{"compound": "beta-Si3N4", "space_group": "P63/m", "system": "complex formed by titanium on the silicon site and hydrogen in an interstitial position, M_tot = 1 μ_B at q = 0, M_tot = 0 μ_B at q = -1, metastable state at q = -1", "method": "r²SCAN + one-dimensional multiphonon theory with HSE06 coupling", "remark": "a lower electronic state was found; such values missed their lab check badly, and real capture can be far faster", "direct multiphonon capture cross-section at 300 K (electron capture at charge 0) [cm²]": 1.2e-14}
{"compound": "(110)-cut slab of B1-GaN (Fm-3m) with 10 cationic layers and vacuum on both sides", "system": "2×2 supercell, 5 H2O adsorbed on each surface per 50 Å² cell", "method": "r²SCAN+rVV10", "remark": "this method missed its lab check", "surface energy (mean of both faces, relative to the crystal and free H2O at 0 K) [J/m²]": -2.36}
{"compound": "HfO2", "space_group": "Pca21", "system": "Al on Hf's site, net spin 2 μB at charge +1 and 1 μB at charge 0", "method": "DD-r²SCAN", "remark": "the same atoms are lower as another defect; from an extrapolated curve; such barriers missed their lab check, and real ones can be far lower", "classical capture barrier from the configuration-coordinate curves (hole capture at charge 0) [eV]": 0.02, "Marcus capture barrier (hole capture at charge 0) [eV]": 0.03}
{"compound": "solid Lu(C5H4SiMe3)3 (C5H4SiMe3 has SMILES C[Si](C)(C)c1cc[cH-]c1)", "system": "molecular crystal, space group Pbca, 8 formula units per primitive cell", "method": "PBE0-D4//rev-vdW-DF2", "remark": "the same calculation in rev-vdW-DF2 missed its lab check on differences between like compounds", "static sublimation energy (no vibrations) [kJ/mol]": 128.1, "sublimation enthalpy at 298 K (estimated as the static energy minus 2RT) [kJ/mol]": 123.1, "D4 dispersion part of the static sublimation energy [kJ/mol]": 155.0}
{"compound": "mixed H/Cl-terminated Si(111) obtained by exchanging 7.8 H per nm² for Cl on the fully H-capped top Si atoms", "system": "one impact of a neutral 25 eV Ar atom, normal incidence aimed 1.72 Å from Cl and 1.72 Å from Si, the first 2.1 Å above the top and the second at the top, slab at 0 K, at F_max on the projectile", "method": "RPBE on r²SCAN geometries", "remark": "not checked against measurements; one trajectory, not a mean", "potential energy (relative to the slab at rest and the projectile far away) [eV]": 5.87}
{"compound": "decomposition of adsorbed Al(CH3)2F to adsorbed Al(CH3)F and adsorbed CH3 on Al/Co-terminated CoAl(110)", "method": "rev-vdW-DF2", "remark": "this method missed its lab check", "activation barrier from the adsorbed reactant [eV]": 0.23, "energy of the transition state relative to the gas-phase reactant [eV]": -1.02}
{"compound": "extra carbon atom in an interstitial position near the Al2O3/SiC(0001) boundary (4H polytype)", "system": "4.0 Å into the amorphous Al2O3 from interface 2, the C face, (000-1), of 4H-SiC against Al2O3, bonded to 1 Al + 2 O at charge +2, bonded to 5 Al at charge -4, Fermi level at the VBM of 4H-SiC, against graphite", "method": "HISS", "remark": "one site in one model; not converged with the cell's size; not checked against measurements", "formation energy (charge +2) [eV]": 0.80, "formation energy (charge +1) [eV]": 2.22}
{"compound": "amorphous indium-gallium oxide (1:5 In:Ga)", "system": "O atom (bonded to 3 Ga; 3.88 Å from the defect) at interstitial H (charge +1; as a hydroxyl; nearest metals Ga at 2.2 Å, Ga at 2.5 Å, In at 2.6 Å, Ga at 2.8 Å and Ga at 3.0 Å)", "method": "HSE06 on r²SCAN geometries", "remark": "such values missed their lab check; a learned potential made the glass", "quadrupole coupling C_Q of ¹⁷O [MHz]": 5.02}
{"compound": "amorphous indium-zinc oxide (1:3 In:Zn)", "system": "O atom (neighbours Zn at 1.85 Å (which has 3 O), Zn at 1.89 Å (4 O), Zn at 1.89 Å (4 O); 3.74 Å from the defect) at an O vacancy (charge 0; the missing O was bonded to 1 In and 3 Zn; nearest metals Zn at 1.8 Å, Zn at 1.9 Å, In at 2.2 Å, Zn at 2.8 Å and Zn at 3.4 Å)", "method": "LAK with a full core hole on r²SCAN geometries", "remark": "such values missed their lab check; a learned potential made the glass", "shift of the onset of the O K-edge absorption (relative to the same atom without the defect) [eV]": -0.16, "shift of the centroid of the O K-edge absorption (relative to the same atom without the defect) [eV]": 0.08}
{"compound": "α-Al2O3", "space_group": "R-3c", "system": "complex formed by carbon on the aluminum site and gallium on the aluminum site, charge +2, spin 1/2, about C1 symmetry, nucleus: Al with 6 O at 1.86 to 2.02 Å, 2.02 Å from the atom with the most spin", "method": "r²SCAN on HSE06 geometries", "quadrupole coupling eQVzz/h of ²⁷Al [MHz]": 3.94, "net spin on the atom (in its Voronoi cell) [electrons]": -0.005}
{"compound": "2H-WS2", "space_group": "P63/mmc", "system": "vacancy of S, net spin 0 μB at charge 0 and 1 μB at charge -1", "method": "r²SCAN + one-dimensional multiphonon theory with HSE06 coupling", "remark": "from an extrapolated curve; other routes probably dominate; such values missed their lab check badly, and real capture can be far faster", "direct multiphonon capture cross-section at 300 K (electron capture at charge 0) [cm²]": 1.3e-15}
{"compound": "HfB2", "space_group": "P6/mmm", "system": "platinum in an interstitial position", "method": "RPBE on r²SCAN geometries", "remark": "not checked against measurements; may not be converged with the cell's size; it pushes an atom of B off its site", "solution energy (against bulk Pt) [eV]": 7.73}
{"compound": "MoH2Cp2 adsorbed on Mo/Si-terminated tetragonal MoSi2(110)", "method": "r²SCAN+rVV10//rev-vdW-DF2", "remark": "the same calculation in rev-vdW-DF2 missed its lab check", "adsorption energy (negative if bound) [eV]": -2.84, "formation energy (against Mo(s), CH4(g) and H2(g)) [eV]": 10.33}
{"compound": "the reaction Ti(N(CH3)2)2Cl* → Ti(N(CH3)2)Cl* + N(CH3)2* on N/Ti-terminated TiN(100)", "method": "RPBE//rev-vdW-DF2", "activation barrier from the adsorbed reactant [eV]": 1.44}
{"compound": "Hf on Al's site near the interface of amorphous HfO2 on amorphous Al2O3", "system": "0.4 Å into the amorphous Al2O3 from interface 1, at a site bonded to 5 O, Fermi level at the VBM of amorphous HfO2, against hcp Hf and fcc Al", "method": "HSE06 hybrid DFT", "remark": "one site in one model; not converged with the cell's size; a hybrid's energy for a metal is a doubtful reference; not checked against measurements", "formation energy (charge +1) [eV]": -3.26, "formation energy (charge 0) [eV]": 1.20, "formation energy (charge -1) [eV]": 5.70}
{"compound": "CuBr (110)", "system": "reaction Cu* + Br* → Cu vacancy + CuBr(g) at a top Cu atom (originally bonded to 3 Br), simulation cell with a 1.78 nm² cross-section parallel to the surface", "method": "rev-vdW-DF2//r²SCAN+rVV10", "remark": "not checked against measurements; the whole slab distorted, so it may not be the real surface", "desorption energy of the etch product [eV]": 2.49}